Task: estimate the PBEsol result for Ca2TiSiO6 in P4/mmm (+0.5% uniaxial strain along [110]).
Answer: theoretical VBM–CBM gap 1.7 eV

Task: estimate the PBE result for Ti4CdSnC2 (titanium cadmium tin carbide) in P-6m2, no. 187.
Answer: theoretical VBM–CBM gap 0.0 eV